{"compound": "InP(110)/Ba4Ta2O9(0001) interface, coincidence cell 2", "method": "r2SCAN+rVV10 with HSE06 band edges", "VBO (film − the substrate) [eV]": 2.08, "CBO (film − the substrate) [eV]": -2.13}
{"compound": "Pb2ZrTiO6(110) [perovskite (100)]/orthorhombic BaTiO3(100) interface", "method": "r2SCAN+rVV10 with HSE06 band edges", "VBO (film − the substrate) [eV]": 0.412}
{"compound": "KBr(100)/K2PtS2(001) interface", "method": "r2SCAN+rVV10 with HSE06 band edges", "VBO (film − the substrate) [eV]": -2.40, "CBO (film − the substrate) [eV]": 0.712}
{"compound": "AlGaN2(100) [wurtzite (11-20)]/K3P(10-10) interface", "method": "r2SCAN+rVV10 with HSE06 band edges", "VBO (film − the substrate) [eV]": -2.38, "CBO (film − the substrate) [eV]": 1.14}
{"compound": "CaMg2As2(0001)/SnO2(101) interface", "method": "r2SCAN+rVV10 with HSE06 band edges", "VBO (film − the substrate) [eV]": 3.12, "CBO (film − the substrate) [eV]": 2.11}
{"compound": "LaOBr(001)/PrOCl(001) interface", "method": "r2SCAN+rVV10 with HSE06 band edges", "remark": "4f levels left out", "VBO (film − the substrate) [eV]": 0.358, "CBO (film − the substrate) [eV]": -0.509}
{"compound": "SbI3(0001)/MgBr2(0001) interface", "method": "r2SCAN+rVV10 with HSE06 band edges", "VBO (film − the substrate) [eV]": 1.67, "CBO (film − the substrate) [eV]": -1.60}
{"compound": "WSe2(0001)/TeO2(101) interface", "method": "r2SCAN+rVV10 with HSE06 band edges", "VBO (film − the substrate) [eV]": 1.88, "CBO (film − the substrate) [eV]": -0.826}
{"compound": "BaSe(100)/CsPbF3(100) interface, coincidence cell 3", "method": "r2SCAN+rVV10 with HSE06 band edges", "VBO (film − the substrate) [eV]": 0.366, "CBO (film − the substrate) [eV]": 0.272}
{"compound": "Mg2Si(110)/MgO(100) interface", "method": "r2SCAN+rVV10 with HSE06 band edges", "VBO (film − the substrate) [eV]": 3.33, "CBO (film − the substrate) [eV]": -2.82}
{"compound": "tetragonal ZrO2(100)/ZrSe3(001) interface, coincidence cell 2", "method": "r2SCAN+rVV10 with HSE06 band edges", "VBO (film − the substrate) [eV]": -0.500, "CBO (film − the substrate) [eV]": 4.25}
{"compound": "BaF2(111)/SrCl2(111) interface", "method": "r2SCAN+rVV10 with HSE06 band edges", "VBO (film − the substrate) [eV]": -2.07, "CBO (film − the substrate) [eV]": 0.118}